Computed values

Formula & Symmetry & System & Theory & Remark & Result & experimental value \\
\hline
CrTiC$_{2}$ & R$\bar{3}$m & - & PBEsol & - & lattice constant a 2.929 Å; lattice constant c 14.42 Å; density 5.759 g/cm³; mean distance to the nearest neighbour 2.057 Å; shortest distance between two atoms 2.038 Å & - \\
HfWN2 & P-6m2 & - & PBE & - & bulk modulus 292 GPa & - \\
ordered Cd$_{0.5}$Zn$_{0.5}$ClBr & Cm & - & r²SCAN+D3(BJ) & - & formation energy -1.27 eV/atom & - \\
calcite-type FeCO$_{3}$ & - & neutral point defect $\mathrm{V_{O}}$, calculated in a cell of 30 atoms & PBEsol & - & mean outward shift of the defect site's first shell of neighbours -0.236 Å; largest shift of a host atom 0.777 Å & - \\
alpha-quartz SiO$_{2}$ (0001) & P3$_{2}$21 & 5.5 Å thick layer & TPSS & - & electron affinity 4.46 eV & SiO2 (amorphous): electron affinity 0.9 eV (300 K, approximate) \\
H$_{4}$SnN$_{2}$F$_{2}$ & C2/m & two-dimensional structure, 2L & r²SCAN+D3(BJ) & - & calculated smallest direct gap 4.110 eV & - \\
SnCu$_{4}$P$_{10}$ & R3m & point defect $\mathrm{Ge_{P}}$ (site 1 of 4), 1 in every 20 substituted & r²SCAN+rVV10 & doubtful: it includes the strain energy of another functional's geometry & substitution energy 1.26 eV & - \\
reidite (ZrSiO4) & I41/a & (001) surface, 10.5 Å film & HSE06@PBE & - & ionization energy 8.71 eV & - \\
Ru & Fm-3m & - & PBE & - & density of states within about 0.4 eV of the Fermi level 1.140 states/eV per atom; shear modulus (Hill average) 179.4 GPa; Young's modulus (Hill average) 450.5 GPa; elastic constant C11 466.1 GPa; elastic constant C12 228.6 GPa; elastic constant C44 236.5 GPa & Ru (P63/mmc): shear modulus 176 GPa, Young's modulus 414 GPa (annealed) \\
ordered RuTa$_{0.5}$Nb$_{0.5}$O$_{4}$ & Immm & - & PBEsol & - & density of states within about 0.4 eV of the Fermi level 0.645 states/eV per atom; energy of mixing from RuNbO4 and RuTaO4 in the Cmmm structure -0.389 meV/atom & - \\
chalcopyrite CdGeAs$_{2}$ (110) & - & 4.2 Å thick layer & LDA & - & ionization energy 5.53 eV & - \\
Mg3Zn2O5 & C2/m & (100) surface, 17.3 Å film & rigid-ion Morse (force field) & - & surface energy 2.78 J/m2 & - \\
TiSi & - & (010)-oriented film, with a thickness of about 8 Å & PBE & - & work function 3.60 eV & - \\
AlScO$_{3}$ (11$\bar{2}$0) & R3c & 5.1 Å thick layer & PBEsol & - & calculated smallest direct gap 3.677 eV & - \\
KLaAl8 & C2/m & (010) surface, 4.4 Å film & PBE & doubtful & density of states within about 0.2 eV of the Fermi level 0.688 states/eV per atom & - \\
Cd$_{2}$Ta$_{3}$Sc$_{3}$ & P$\bar{4}$m2 & point defect $\mathrm{Zr_{Ta}}$ (next to 4 Cd, 4 Sc and 4 Ta), 1 in every 12 substituted & PBE & - & lattice constant a 4.354 Å; lattice constant c 8.588 Å; mean distance from the doped site to its 12 nearest neighbours 3.047 Å; change in volume per atom 0.743 % & - \\
RuMnBe$_{4}$ & P6$_{3}$mc & neutral point defect $\mathrm{Be_{Ru}}$, calculated in a cell of 36 atoms & PBEsol & - & density of states within about 0.4 eV of the Fermi level 0.414 states/eV per atom; spin polarisation near the Fermi level 18.35 %; net spin moment of the cell 16.69 μB; largest spin moment on one atom 2.532 μB & - \\
ordered Sb$_{2}$Se$_{1.5}$Te$_{1.5}$ & - & point defect $\mathrm{Bi_{Se}}$ (site 3 of 3) in a sheet, 1 in every 6 substituted & r2SCAN & doubtful & net spin moment of the cell 1 μB; largest spin moment on one atom 0.116 μB & - \\
WHfO$_{4}$ & Cmmm & - & PBE & - & volume 12.2 Å³/atom & - \\
Ga$_{2}$AlLi$_{3}$O$_{6}$ & C2/m & - & PBEsol & - & volume 8.1 Å³/atom & - \\
HfO$_{2}$ & - & (001)-oriented film, with a thickness of about 10 Å & r2SCAN & - & ionization energy 6.12 eV & - \\
Pt2Si & I4/mmm & Ge substituting for Si, 1 in 8 & PBEsol & - & substitution energy 1.09 eV & - \\
ordered Al$_{0.125}$In$_{0.25}$Ga$_{0.625}$As & Cm & - & PBE & - & energy of mixing from In3Ga5As8 and Al3Ga5As8 in the Cm structure 5.530 meV/atom & - \\
VNbTa$_{2}$O$_{10}$ & Pm & point defect $\mathrm{N_{O}}$ (site 2 of 10), 10% N doping & PBEsol0 & doubtful: the run may have ended in a false, metastable or unconverged electronic or spin state & calculated gap between filled and empty levels 0.000 eV & - \\
ordered Ga$_{0.5}$Al$_{0.5}$N (100) & Pmn2$_{1}$ & 9.4 Å thick layer & PBEsol & - & surface energy 2.14 J/m2 & - \\
Mn2As & - & (100) film, about 7 Å thick & PBEsol & - & net magnetic moment 1.73 μB/atom & - \\
PdPtSi$_{2}$ & P2$_{1}$/m & - & MACE-MPA-0 (machine-learned potential) & - & shear modulus (Hill average) 65.69 GPa; Young's modulus (Hill average) 173.9 GPa; Poisson's ratio (Hill average) 0.323; longitudinal speed of sound in a polycrystal 5.037 km/s; transverse speed of sound in a polycrystal 2.574 km/s; elastic Debye temperature 348.3 K & - \\
Cu$_{6}$Ag (001) & C2/m & 17.2 Å thick layer & LDA & - & work function 4.50 eV & - \\
SnBaS$_{2}$ (010) & P2$_{1}$/c & 12.1 Å thick layer & r2SCAN & - & electron affinity 1.72 eV & - \\
GaTh$_{2}$ & I4/mcm & point defect $\mathrm{Si_{Ga}}$, 1 in every 8 substituted & r²SCAN+D4 & - & substitution energy -0.40 eV & - \\
Ga2AlAsN2 & Pm & - & PBEsol & doubtful: the cells may differ in a second way, such as a distortion that only some of them made, so their differences needn't come from the stated change & lattice constant a 6.268 Å; lattice constant b 3.384 Å; lattice constant c 8.532 Å; β of the conventional cell 92.26 ° & - \\
TiNbO$_{4}$ & I$\bar{4}$m2 & - & PBE & - & volume 12.5 Å³/atom & - \\